Simulation summary

Task: estimate the r²SCAN result for Ca2MgIn (Fm-3m).
Answer: interband ε2 (0.5 eV) 45, interband ε2 (0.75 eV) 42, interband ε2 (1 eV) 21, interband ε2 (1.25 eV) 11, interband ε2 (1.5 eV) 11 and interband ε2 (2 eV) 23